Simulation summary

CuRb₂Te₄V in Fddd, no. 70
functional: r²SCAN+rVV10
average QTAIM charge of Rb: 0.80 e
average QTAIM charge of Cu: 0.19 e
average QTAIM charge of V: 1.16 e
average QTAIM charge of Te: -0.74 e

As₄Ru₆Y in P-6m2, no. 187
functional: r2SCAN
average QTAIM charge of Y: 1.78 e
average QTAIM charge of Ru: -0.13 e
average QTAIM charge of As: -0.24 e

CaCuGe in P-6m2, no. 187
functional: r2SCAN
average QTAIM charge of Ca: 1.40 e
average QTAIM charge of Cu: -0.43 e
average QTAIM charge of Ge: -0.97 e

ordered Ba₀.₇₅Ca₀.₂₅Mg in P4/mmm, no. 123
functional: r2SCAN
average QTAIM charge of Ba: 0.89 e
average QTAIM charge of Ca: 1.19 e
average QTAIM charge of Mg: -0.97 e

WMoTe3Se in P3m1
functional: r²SCAN+rVV10
average QTAIM charge of W: 0.71 e
average QTAIM charge of Mo: 0.88 e
average QTAIM charge of Te: -0.34 e
average QTAIM charge of Se: -0.57 e

CrO₃Yb in Pnma, no. 62
functional: r²SCAN+U
average QTAIM charge of Yb: 2.13 e
average QTAIM charge of Cr: 1.87 e
average QTAIM charge of O: -1.33 e

Y2OS2 in P21/c
functional: r2SCAN
average QTAIM charge of Y: 2.11 e
average QTAIM charge of O: -1.44 e
average QTAIM charge of S: -1.39 e

Ag8Se2S in Cm
functional: r2SCAN
average QTAIM charge of Ag: 0.22 e
average QTAIM charge of Se: -0.54 e
average QTAIM charge of S: -0.71 e